Q: What does DFT (r2SCAN) give for the (11-3) surface of Dy15AsO24 in P1?
A: The surface energy γ is 1.04 J/m^2.

Task: estimate the DFT (r2SCAN) result for a (210)-oriented surface of spinel CdGa2O4 (remark: may be polar).
Answer: surface energy γ 1.44 J/m^2